Crystal  Symmetry  Case  Functional  Median free path (heat carriers) [nm]  Median speed (heat carriers) [km/s]  Median lifetime (heat carriers) [ps]
LiCu2SbS4  I-42m, no. 121  at 300 K  r2SCAN meta-GGA  120  2.4  41
Li3AlH6  R-3  at 300 K  r2SCAN meta-GGA  29  5.1  4.8